Simulation summary

Compound	Space group	Method	Net moment [μB/atom]
ZrPbO₃	Pnma	r²SCAN	0.00
MgSb₂O₆	P3̄1m	r²SCAN	0.00
Au₂RuV₄	I4/mmm	r²SCAN	0.00
Zn₂Ru₄Si₃	I4/mmm	r²SCAN	0.00
Hf7AgB12Bi	P3m1	r²SCAN	0.00
LaB₃N₄	P6̄2c	r²SCAN	0.00
Ba₁₇HgSb₆B₆O₁₈	P31m	HSEsol	0.00
Hf₂ThO₆	Pbcn	HSE	0.00
SnIn₂Mg₃Te₈	P4̄	r2SCAN+rVV10	0.00
Nb₃FeCa₃RbO₁₃	P2₁	r²SCAN	0.00
Ba₄SrH₄(CN₂)₃	C2/m	r²SCAN	0.00
AgSr₂P	R3̄m	r²SCAN	0.00